Simulation summary

compound, symmetry, functional, result
HfTaSi, P-62m, r2SCAN meta-GGA, average volume per atom 17.5 Å3/atom
VMoS2Br2, Imm2, r²SCAN+D4, ρ 5.01 g/cc; E_hull (compound itself excluded from the hull) 89 meV per atom